First-principles data

cubic Ni2GeSe4 in Fd-3m was studied in DFT (LDA), where its bulk modulus equals 88 GPa.
Within HSE06+D3, triclinic C2H8Cl2N4Se2Zn in P-1 (remark: doubtful) is found to have a hole eff. mass (directional harmonic avg.) of 4.166 m₀.
monoclinic Hf4N3 in C2/m (-3% biaxial strain in the (001) plane) was studied in SG4, where its volume equals 12.4 Å³ per atom.
Within GLLB-SC, CF-type calcium monoaluminate is found to have a hole eff. mass (directional harmonic avg.) of 1.528 m₀.
Within DFT-HSE06, orthorhombic ordered Cd0.2Zn0.8S0.4Se0.6 in Imm2 (-1% biaxial strain in the (100) plane) is found to have a calculated E_g of 2.35 eV.
Within rigid-ion Morse (force field), Ba3Ti2O7 in Imm2 (-3% biaxial strain in the (010) plane, other dimensions held) (remark: doubtful) is found to have a strain energy E_s of 24.23 meV atom⁻¹ and an average in-plane stress (tensile positive) of -9.885 GPa.
Within HSE06+D3, beta-oxygen in R-3m (+2% biaxial strain in the (0001) plane, other dimensions held) (remark: doubtful: two programs disagree under rVV10) is found to have a mean NN distance of 1.210 Å, a minimum distance from O to its nearest neighbors of 1.210 Å and a distance from O to its farthest first-shell neighbor of 1.210 Å.
trigonal WNbS3Se in P3m1 was studied in rVV10, where its average DOS within approximately ±0.4 eV of the Fermi level equals 0.403 states/eV per atom, its G_Hill equals 27.48 GPa, its Young's modulus E in the Hill approximation equals 70.68 GPa, its C11 equals 181.2 GPa, its C12 equals 54.78 GPa and its C13 equals 12.16 GPa.